Simulation summary

| Formula | Symmetry | System | Theory | Remark | Result |
|---|---|---|---|---|---|
| cubic RuIr7 | No. 225 | - | rSCAN | - | average DOS within approximately ±0.2 eV of the Fermi level 0.936 states/eV per atom |
| tetragonal SrAu4Sb4 | No. 87 | same cell size and shape as SrAu4Bi4 | SOGGA | - | average DOS within approximately ±0.2 eV of the Fermi level 0.387 states/eV per atom |
| tetragonal SrLaRu2Pb2 | No. 99 | same cell size and shape as SrLaRu2Ge2 | OFR2 | - | average DOS within approximately ±0.2 eV of the Fermi level 0.917 states/eV per atom |
| rhombohedral rhenium(VI) fluoride | No. 148 | under an applied pressure of 2 GPa | DFT-LDA | - | average DOS within approximately ±0.2 eV of the Fermi level 0.940 states/eV per atom; spin polarization around the Fermi energy 95.44 %; maximum local spin moment 0.685 μ_B |
| monoclinic TiPtTe4 | No. 10 | under an applied pressure of 2 GPa | OFR2 | - | average DOS within approximately ±0.2 eV of the Fermi level 0.565 states/eV per atom |
| tetragonal La2MnIr3P4 | No. 115 | - | DFT-LDA | - | average DOS within approximately ±0.2 eV of the Fermi level 0.469 states/eV per atom |
| orthorhombic Ag5Ge | No. 38 | same cell size and shape as Ag5Si | rMS-RPBEl | - | average DOS within approximately ±0.2 eV of the Fermi level 0.310 states/eV per atom |
| EuC2 | C2/c | - | DFT (PBEsol) | - | average DOS within approximately ±0.2 eV of the Fermi level 2.096 states/eV per atom; spin polarization around the Fermi energy 92.96 %; VRH shear modulus G 34.55 GPa; aggregate Young's modulus Y (VRH) 87.00 GPa; maximum local spin moment 6.501 μ_B; ν_VRH 0.259 |
| Ti8W | I4/mmm | - | hybrid DFT (HSE06) | - | average DOS within approximately ±0.2 eV of the Fermi level 1.333 states/eV per atom |
| tetragonal RhCd3Cu4 | No. 139 | same cell size and shape as RhAu3Cu4 | DFT (r2SCAN) | - | average DOS within approximately ±0.2 eV of the Fermi level 0.386 states/eV per atom |
| tetragonal Mg4MnPd5 | No. 123 | - | DFT (PBEsol) | not the ground state; doubtful | average DOS within approximately ±0.2 eV of the Fermi level 0.312 states/eV per atom |
| δ′-Ti2N | I41/amd | +2.4% uniaxial strain along [001] | WC | - | average DOS within approximately ±0.2 eV of the Fermi level 0.405 states/eV per atom; strain energy Es 6.069 meV/atom; uniaxial stress (tension positive) 6.552 GPa |
| monoclinic InB3P3As | No. 8 | - | WC | - | average DOS within approximately ±0.2 eV of the Fermi level 0.046 states/eV per atom |
| rhombohedral WRu4NiAl2 | No. 166 | - | optB88-vdW | - | average DOS within approximately ±0.2 eV of the Fermi level 0.701 states/eV per atom |
| hexagonal UCoAl | No. 189 | ε_biax = +2.25% in the (0001) plane, all other strains zero | DFT (r2SCAN) | doubtful | average DOS within approximately ±0.2 eV of the Fermi level 0.780 states/eV per atom; spin polarization around the Fermi energy 10.17 % |
| orthorhombic Ba3GeAlSn2 | No. 44 | -4.5% [100] uniaxial strain, lateral dimensions fixed | hybrid DFT (HSE06) | - | average DOS within approximately ±0.2 eV of the Fermi level 0.463 states/eV per atom; strain energy Es 16.48 meV/atom; uniaxial stress (tension positive) -3.581 GPa |